Crystal, Space group, Case, Method, Remark, Result
tetragonal PbTiO₃, "P4mm, No. 99", "Ba_{Ti}, best-case growth conditions for incorporation, μ_Ba = -5.7 eV and μ_Ti = -8.05 eV with the elemental standard states as zero", r2SCAN with HSE06 band edges, not converged with the cell's size; not checked against measurements, formation energy with Fermi level at valence band top (charge 0) 4.40 eV; formation energy with Fermi level at valence band top (charge -2) 5.44 eV; formation energy with Fermi level in mid gap 2.39 eV
HfF₄(100) with one added HfF₄ unit, -, "reaction Hf(OCH3)* + F* + Si(CH3)3(OCH3)(g) → Hf(OCH3)2* + SiF(CH3)3(g) at the added Hf atom (originally bonded to 6 F), 1.52 nm² surface cell", r2SCAN+rVV10, not checked against measurements, reaction energy of the ligand's uptake -0.49 eV
bare Ru(0001), -, "band of the antisymmetric deformation of CH3 bonded to two Ru (the lower in wavenumber of 2 such; one mode per cell) at the reacting site after the step AlMe3 → AlMe2* + Me*, 1.0 nm² cell", r2SCAN+rVV10, not checked against measurements; the product may have lower forms, "infrared intensity (per cell, field normal to the surface) 0.0 km/mol"
the second transition state in the aqueous cleavage of the Si-N bond of SiF3-N(SiH3)2 (a cluster model of silicon nitride) by F⁻, -, "4 further explicit waters, etchant at 1 mol/L, associative path; at this point: Si-O forms", ωB97M-V/SMD//B3LYP-D4, -, Si-N Wiberg bond order (bond to the leaving group) 0.70; intrinsic atomic orbital charge on the central Si 1.98 e; intrinsic atomic orbital charge on the leaving N -1.32 e; Si-O Wiberg bond order (forming bond) 0.08
amorphous HfO₂ with an areal OH density of 6.7 groups/nm², -, "reaction O-H* + O-HfCl3* → (O)2HfCl2* + HCl (later ligand exchange; following O-H* + HfCl4 → O-HfCl3* + HCl; the grafted Hf is bonded to one O and one OH of the surface), 1.19 nm² surface cell", transition-state theory on r2SCAN+rVV10, this method missed its lab check on barriers; a higher saddle may lie on the way; may be largely strain; one patch of a glass that a learned potential made; the products lie above the transition state, log10 of the rate constant of crossing the barrier in s⁻¹ (100 °C) 1.0; log10 of the rate constant of crossing the barrier in s⁻¹ (200 °C) 3.3; log10 of the rate constant of crossing the barrier in s⁻¹ (300 °C) 4.8; log10 of the rate constant of crossing the barrier in s⁻¹ (400 °C) 5.9
amorphous-phase In₂O₃, -, "O atom (bonded to 3 In; 3.54 Å from the defect) at interstitial H (charge +1; as a hydroxyl; nearest metals In at 2.7 Å, In at 2.7 Å, In at 2.7 Å, In at 3.2 Å and In at 3.8 Å)", DFT (r2SCAN), "not checked against measurements; a learned potential made the glass; the structure isn't a minimum in HSE06; without the cell's charged background, about 0.2 eV higher per unit of positive charge; with the core hole its sign may differ", initial-state O 1s binding-energy shift (relative to its element's mean in the defect-free film) -0.70 eV; initial-state O 1s binding-energy shift (relative to the same atom without the defect) -0.01 eV
wurtzite GaN, "P6₃mc, No. 186", "nearest-neighbor Nᵢ–Al_{Ga} pair, charge 0, C1 symmetry, local vibrational mode: the 3rd highest of 6, in a phonon gap", DFT (r2SCAN), "its lab check passed, but had no case like this", isotope shift of the harmonic wavenumber (¹⁵N in place of ¹⁴N at the defect's N) -3.0 cm-1; isotope shift of the harmonic wavenumber (¹⁵N in place of ¹⁴N at an N 1.37 Å from the defect's N) -4.6 cm-1
rutile SnO2, P42/mnm, "Ga on Sn's site next to Ga on Sn's site, in its lowest form at each charge", DFT (r2SCAN), the pair may not be bound; not checked against measurements, "relaxation volume (charge -2, Fermi level at the valence band top) -7.7 Å³; relaxation volume (charge -2, Fermi level at the conduction band bottom) -24.8 Å³; slope of the formation energy with tensile biaxial strain in the (001) plane (charge -2, Fermi level at the valence band top) 65 meV/%; slope of the formation energy with tensile strain under uniaxial stress along [100] (charge -2, Fermi level at the valence band top) 13 meV/%"
amorphous oxide of In and Ga in the atomic ratio 2:1, -, "Ga atom (bonded to 4 O; 3.59 Å from the defect) at an O vacancy (charge 0; the missing O was bonded to 2 In and 2 Ga; nearest metals Ga at 1.6 Å, Ga at 1.7 Å, In at 2.6 Å, In at 2.8 Å and Ga at 3.4 Å)", HSE06 on r2SCAN geometries, such values missed their lab check; a learned potential made the glass; includes a lasting rearrangement of the glass, quadrupole coupling C_Q of ⁷¹Ga 23.6 MHz
CdSe, "F4̄3m, No. 216", [100] tensile deformation with full transverse and shear relaxation, DFT (r2SCAN), -, "transverse strain (along [010], at 1% tensile strain) -0.4 %; transverse strain (along [010], at 2.5% tensile strain) -1.1 %; transverse strain (along [010], at 5% tensile strain) -2.1 %; transverse strain (along [010], at 7.5% tensile strain) -3.0 %; transverse strain (along [010], at 10% tensile strain) -4.0 %; transverse strain (along [010], at 12.5% tensile strain) -4.9 %"
W monomer on Mo(110) with a quarter of the first-layer atoms replaced by Ta, -, -, DFT (PBEsol), not checked against measurements; the added element's arrangement is assumed, hopping diffusion barrier in the easiest direction 1.330 eV
"one Cs atom on free-standing monolayer 1T-PtS2 with two S vacancies, one in each face and as close as they can be", -, -, r2SCAN+rVV10, not checked against measurements; the empty opening is metastable, barrier to pass through the sheet from where it lands 4.84 eV
Si-N bond breaking in silicon nitride (modeled by the cluster Si(NH₂)₂(OH)-NH₂) by an aqueous etchant of HF plus HCl, -, "with 3 extra water molecules treated explicitly, 1 mol L⁻¹ preassembled etchant, via an associative pathway", ωB97M-V/SMD//B3LYP-D4, this method missed its lab check, electronic energy of the reactant complex relative to the separated reactants -112.5 kJ/mol; electronic energy of the first transition state relative to the separated reactants (Si-O forms) -95.8 kJ/mol; electronic energy of the first intermediate relative to the separated reactants (adduct) -148.4 kJ/mol; electronic energy of the second transition state relative to the separated reactants (2 H transfers) -109.7 kJ/mol; electronic energy of the second intermediate relative to the separated reactants (adduct) -182.3 kJ/mol; electronic energy of the third transition state relative to the separated reactants (2 H transfers) -160.9 kJ/mol
bare β-Si3N4(0001), -, "reaction ZrCp(NMe2)3 → Zr(C5H5)(NMe2)2* + NMe2* (dissociative adsorption), 1.50 nm² supercell", r2SCAN+rVV10, charges from the smooth valence density, total Bader charge of the atoms that came from the gas (at the transition state) -0.18 e; total Bader charge of the atoms that came from the gas (with the products adsorbed) -0.25 e
wurtzite AlN, "P6₃mc, No. 186", "Tc_{Al}, charge state +2, S = 1, approximately C_3v symmetry", DD-PBE0 on HSE06 geometries, -, net spin on all the Al atoms 0.12 electrons; net spin on all the N atoms 0.41 electrons; net spin on all the Tc atoms 1.47 electrons
"bare Ge(100), with buckled dimers (p(2×2))", -, "C atom (in C2H5; bonded to 2 H and C, and to Ge of the surface; one of 2 alike) of the adsorbed product of the step ZnEt* → Zn* + Et* (earlier: ZnEt2 dissociates at its bond to Et), coverage 0.78 per nm²", HSE06 ΔSCF on r2SCAN+rVV10 geometries, "its lab check passed, but had no case like this; the product may have lower forms", "core-level C 1s binding energy (from the vacuum level of the adsorbate-free surface, calibrated to one measured line) 288.72 eV"
amorphous oxide of In and Zn in the atomic ratio 1:5, -, "O atom (bonded to 4 Zn; 3.44 Å from the defect) at an O vacancy (charge 0; the missing O was bonded to 1 In and 3 Zn; nearest metals In at 2.1 Å, Zn at 2.2 Å, Zn at 2.5 Å, Zn at 2.7 Å and Zn at 3.1 Å)", LAK on r2SCAN geometries, such values missed their lab check; a learned potential made the glass; it may ionize in a larger cell, quadrupole coupling C_Q of ¹⁷O 1.44 MHz
Si3N4 on the polar faces of Al0.25Ga0.75N, -, N atom (bonded to 3 Ga at 1.84 to 1.85 Å; 0.0 Å from the defect's centre; 1.0 Å into the Al0.25Ga0.75N from the interface at the N face (000-1) of Al0.25Ga0.75N) at an N dangling bond (backed by three Ga) (charge -1; 1.0 Å into the Al0.25Ga0.75N from the interface at the N face (000-1) of Al0.25Ga0.75N) in a stack, PBEsol ΔSCF on HSE06 geometries, atoms' shifts narrowly missed their lab check; one small model of the interface, core-level N 1s binding-energy shift (relative to the mean line inside the Al0.25Ga0.75N without the defect) -1.38 eV; initial-state part of the N 1s shift (relative to the mean line inside the Al0.25Ga0.75N without the defect) -1.31 eV; final-state (screening) part of the N 1s shift (relative to the mean line inside the Al0.25Ga0.75N without the defect) -0.07 eV
"threefold-coordinated As with a dangling bond, bonded to one As, one Ga and one In, near the interface of Al₂O₃ on the As-terminated In₀.₅Ga₀.₅As(001) surface", -, "1.4 Å into the In0.5Ga0.5As from interface 2, the lower As-terminated (001) face of In0.5Ga0.5As against Al2O3, total charge 0, reaction: among the atoms of As-Cl + H2O, a step that breaks As-Cl, Al-O, Al-O and O-H and forms As-O, O-H, O-Al, Al-Cl and Al-O", DFT (r2SCAN), "one path at one site in one model; a more direct path may be much lower; an end point may not be fully relaxed; more than one step, with one saddle converged; not checked against measurements", energy of the transition state relative to the neutral passivated site alone and H2O in the gas 1.12 eV
vitreous Hf₂Si₂O₅N₂, -, "reaction Hf-O + H2 → Hf-H + H-O of one molecule with one Hf-O bond, for a single Hf–O bond of 2.11 Å chosen as representative, the attacked Hf having 4 O and 2 N nearest neighbours and the leaving O having 1 Si and 2 Hf, at 97° and 100° to the bond", r2SCAN on r2SCAN+rVV10 geometries, "barely checked against measurements; a learned potential made the glass; other bonds change too; probably about 0.2 eV too low, to judge by coupled cluster on molecules; the search is unsure in glasses with a metal", transition-state energy (relative to the free gas and the empty glass) 2.69 eV
"Si-O scission of Si(C₆H₅)(OH)₂-OSiH₃ by H2O in pure water, modelling a low-k film or a silane-derived monolayer", -, "3 additional explicit water molecules, pure water, associative mechanism", LC-ωPBE-D3(BJ)/SMD//B3LYP-D4, this method missed its lab check, "Gibbs energy of the reactant complex relative to the separated reactants (25 °C) 7.4 kJ/mol; Gibbs energy of the first transition state relative to the separated reactants (Si-O forms, 25 °C) 50.8 kJ/mol; Gibbs energy of the first intermediate relative to the separated reactants (adduct, 25 °C) 48.0 kJ/mol; Gibbs energy of the second transition state relative to the separated reactants (H transfer, 25 °C) 82.3 kJ/mol; Gibbs energy of the second intermediate relative to the separated reactants (adduct, 25 °C) 83.7 kJ/mol; Gibbs energy of the product complex relative to the separated reactants (25 °C) 24.4 kJ/mol"
"Si dangling-bond site (backing atoms Si, Si, O) with incorporated bromine in the vicinity of the interface of HfO₂ with (001)-oriented Si", -, "0.5 Å beneath the top (001) surface of Si in contact with HfO₂, interface 1", hybrid DFT (HSE06), one site in one model; the passivant also bonds to other atoms, "net spin moment (charge state 0) 0.00 μB; length of the Br atom's shortest bond, to Si (charge state 0) 2.259 Å; intrinsic atomic orbital (IAO) charge of the Br atom (charge state 0) -0.17 e"
gas-phase ion-pair formation e⁻ + SeMe(NHtBu) → Se(NHtBu)⁺ + CH3⁻ + e⁻, -, -, PBE0-D3(BJ)//ωB97X-D3(BJ), not checked against measurements, thermochemical threshold energy at 0 K 10.07 eV
hydrolytic cleavage of the cadmium–sulfur bond of the CdS model compound Cd(OH)(H₂O)₂-SH by H₃O⁺ in aqueous acid, -, "3 additional explicit water molecules, 1 M etchant, hydrolysis", PBE0-D3(BJ)/SMD//B3LYP-D4, this method missed its lab check; includes the metal's uptake of water; the metal may hold too few waters, "Gibbs energy of the reactant complex relative to the separated reactants (25 °C) -42.1 kJ/mol; Gibbs energy of the transition state relative to the separated reactants (2 Cd-O bonds form and Cd-S breaks, 25 °C) 14.8 kJ/mol; Gibbs energy of the product complex relative to the separated reactants (25 °C) -1.2 kJ/mol"
beta-Ga₂O₃, -, "nearest-neighbor Va_{Ga}–Be_{Ga} pair, q = -1, S = 1/2, 4-fold and 6-fold coordinated Ga sites with mean O–Ga distances of 1.84 and 2.00 Å, approximate C1 symmetry", r2SCAN on HSE06 geometries, this charge is never the stable one; the ground state is unsure, net spin on all the Be atoms 0.00 electrons; net spin on all the Ga atoms 0.00 electrons; net spin on all the O atoms 1.00 electrons
amorphous In-Zn oxide (In:Zn = 2:1), -, "O atom (bonded to 3 In and 1 Zn; 3.29 Å from the defect) at an O vacancy with one H 3.8 Å away (charge -1; as H on metal; the missing O was bonded to 3 In and 1 Zn; the metals nearest to the vacant site are Zn at 1.8 Å, In at 1.8 Å, In at 2.2 Å, Zn at 2.9 Å and In at 3.2 Å)", LAK on r2SCAN geometries, "such values missed their lab check; a learned potential made the glass; it may ionize in a larger cell; metals trap two of the electrons, and in HSE06 such forms are almost never as stable as charge +1", quadrupole coupling C_Q of ¹⁷O -1.03 MHz
α-cristobalite SiO₂(101) surface with 4.9 single silanol groups per nm², -, "band of the bend of OH bonded to Hf and Si (one mode per cell) at the reacting site before the step O-HfCl3* + MeOH → O-HfCl2(OMe)* + HCl (earlier: HfCl4 binds at O-H and loses Cl as HCl), cell area 1.6 nm²", r2SCAN+rVV10, not checked against measurements, "infrared intensity (per cell, field normal to the surface) 110 km/mol"
Mg at the Σ19 symmetric tilt GB in fcc Cu with boundary plane (331) and tilt axis [11̄0], -, "sitting substitutionally on Cu positions, solute excess counted as 3.59 solute atoms per nm²", r2SCAN + Landauer transport, this method missed its lab check on pure metals' clean boundaries; may not be converged, specific resistance added to the clean boundary's -0.021 fΩ m²; specific resistance 0.234 fΩ m²; mean electron reflection probability 21.3 %; Landauer conductance per area 0.9106 ×10¹⁵ S/m²
amorphous oxide of In and Zn in the atomic ratio 1:2, -, "In atom (with a share of the trapped electrons; neighbours O at 2.06, 2.18 and 2.23 Å; nearest metal Zn at 2.64 Å; 1.6 Å from the defect) at an O vacancy with one H 4.2 Å away (charge -1; as H on metal; the missing O was bonded to 2 In and 2 Zn; the metals nearest to the vacant site are In at 1.6 Å, Zn at 2.0 Å, Zn at 2.5 Å, In at 3.1 Å and Zn at 3.3 Å)", LAK on r2SCAN geometries, "such values missed their lab check, which had only other elements; a learned potential made the glass; it may ionize in a larger cell; metals trap two of the electrons, and in HSE06 such forms are almost never as stable as charge +1", quadrupole coupling C_Q of ¹¹⁵In 346 MHz; field-gradient asymmetry η 0.71
gas-phase protolysis Ir(acac)3 + CH3OH → Ir(CH3O)(acac)2 + Hacac, -, "Hacac: acetylacetone (enol), acac: acetylacetonate", ωB97M-V//ωB97X-D3(BJ), -, Eckart tunneling factor at the highest transition state (100 °C) 1; Eckart tunneling factor at the highest transition state (200 °C) 1; Eckart tunneling factor at the highest transition state (300 °C) 1; Eckart tunneling factor at the highest transition state (400 °C) 1
ZB GaAs, -, "nearest-neighbor Va_{Ga}–O_{As} pair, charge 0, C3v symmetry, local vibrational mode: the only one, 2-fold degenerate", DFT (r2SCAN), another spin is lower in r2SCAN, "share of the mode's kinetic energy (on the defect's O) 0.92; share of the mode's kinetic energy (on a Ga 2.00 Å from the defect's O) 0.02; share of the mode's kinetic energy (on a Ga 2.01 Å from the defect's O, the higher in share of 2 such) 0.02; share of the mode's kinetic energy (on a Ga 2.01 Å from the defect's O, the lower in share of 2 such) 0.02"
gaseous CF3OCF3, -, name: bis(trifluoromethyl) ether, binary-encounter-Bethe (BEB) theory on G0W0 levels//ωB97X-D3(BJ), not checked against measurements, "electron-impact ionization rate coefficient (Maxwellian electrons, kT = 2 eV) 1.5e-17 m³/s; electron-impact ionization rate coefficient (Maxwellian electrons, kT = 3 eV) 3e-16 m³/s; electron-impact ionization rate coefficient (Maxwellian electrons, kT = 5 eV) 4.1e-15 m³/s; electron-impact ionization rate coefficient (Maxwellian electrons, kT = 10 eV) 3.8e-14 m³/s"